Calculated properties

compound & symmetry & functional & occupation n_3p per Al atom & occupied Al 3p band centre relative to the VBM [eV] & occupation n_4d per Mo atom & occupied Mo 4d band centre relative to the VBM [eV] & occupation n_2p per O atom & occupied O 2p band centre relative to the VBM [eV] \\
\hline
Ca2AlMoO6 & P21/c & r2SCAN+U & 0.7 & -5.56 & 3.6 & -5.13 & 5.1 & -3.83 \\